First-principles data

According to PET-OMat-S (machine-learned potential), HfTaSe2Te2 (Cm) (remark: doubtful: it includes the strain energy of another functional's geometry) has a formation enthalpy of -0.75 eV per atom.
At the AM05 level, InAl4N5 (R-3m) (remark: doubtful) shows an orientationally averaged effective hole mass (harmonic average) of 0.835 m_e.